Computed values

* Ta₂Cr₃Fe (space group R-3m): DFT-PBEsol lattice parameter a 4.767 Å, c-axis lattice parameter 12.08 Å, density ρ 12.02 g/cm3, mean nearest-neighbour distance 2.531 Å, average nearest-neighbor distance around Cr (CN = 6) 2.402 Å
* ilmenite-type ZnGeO₃, Ta incorporated on the Ge sublattice, 1 in 8: hybrid DFT (HSE06) theoretical width of the largest electronic gap close to E_F 4.209 eV, theoretical occupied-unoccupied gap 0.000 eV